First-principles data

Formula & Symmetry & Case & Functional & Remark & Result & expt. \\
\hline
tetragonal CuMn$_{2}$S$_{4}$ & #141 & - & r²SCAN & - & lattice constant a 6.996 angstrom; c 9.898 angstrom & - \\
orthorhombic Ir$_{3}$CoSi$_{2}$(110) surface & #26 & 6.9 Å thin film & HSE06 & doubtful: it includes the strain energy of another functional's geometry & surface formation energy 2.42 J m⁻² & - \\
monoclinic vanadium pentoxide (V$_{2}$O$_{5}$) & #9 & - & PBEsol+DMFT & - & maximum long-time d-shell magnetic moment in the paramagnetic phase 0.000 Bohr magnetons; largest instantaneous d-shell magnetic moment 1.466 Bohr magnetons & - \\
monoclinic Sr$_{4}$PSbCl$_{2}$ & #10 & - & TM & - & directionally averaged hole effective mass (harmonic mean) 0.507 m0 & - \\
TaCo$_{2}$Ni & - & (100)-oriented film, about 9 Å thick, with ruthenium in place of the outermost cobalt & r²SCAN & - & net spin moment 0.48 μB/atom & - \\
CrCo5 & C2/m & (100) surface, 11.0 Å film & MEAM (force field) & - & surface formation energy 2.01 J m⁻² & - \\
triclinic GaAl$_{2}$As$_{2}$Sb & #1 & neutral antisite Ga on the As sublattice (GaAs) (site 2 of 4), 48-atom cell, chemical potentials of the pure elements & r2SCAN+D4 & doubtful & defect formation enthalpy ΔH$_{f}$ 2.62 eV & - \\
tetragonal TiNb$_{2}$Sb & #131 & neutral antisite Ti on the Nb sublattice (TiNb), 32-atom cell, chemical potentials of the pure elements & PET-OMat-S (machine-learned potential) & - & defect formation enthalpy ΔH$_{f}$ -0.23 eV & - \\
rhombohedral Sr$_{2}$NiGe(11$\bar{2}$0) surface & #160 & 4.2 Å thin film & PBEsol & - & N(E) within ~0.2 eV of E$_{F}$ 1.124 states/eV per atom & - \\
monoclinic Rb$_{2}$CaBr$_{4}$(110) surface & #12 & 8.2 Å thin film & LDA & - & electron affinity 2.69 eV & - \\
LaHfRh2 & P4/mmm & (110) surface, 4.6 Å film & r²SCAN & - & E$_{vac}$ − E$_{F}$ 3.22 eV & - \\
tetragonal Ba$_{2}$Ir$_{4}$CuSb$_{3}$ & #115 & - & r²SCAN & - & N(E) within ~0.4 eV of E$_{F}$ 0.572 states/eV per atom & - \\
rhombohedral Ni$_{3}$Sn$_{4}$ & #166 & - & r2SCAN+SOC & - & N(E) within ~0.4 eV of E$_{F}$ 0.386 states/eV per atom & - \\
rhombohedral Na$_{3}$LaCl$_{6}$(11$\bar{2}$0) surface & #148 & 14.0 Å thin film & PBEsol & - & electron affinity 3.08 eV & - \\
monoclinic potassium tantalate (KTaO$_{3}$) & #12 & substitutional Ti on the Ta site (TiTa) (5-fold site), doped with 25% titanium & rSCAN & - & theoretical width of the largest electronic gap close to E$_{F}$ 3.564 eV; theoretical energy gap between occupied and unoccupied states 0.398 eV & undoped KTaO3 (perovskite, Pm-3m): band gap = 3.5 eV \\
tetragonal CaFeNiSi$_{2}$(100) surface & #119 & 9.7 Å thin film & WC & doubtful: it includes the strain energy of another functional's geometry & surface formation energy 1.94 J m⁻² & - \\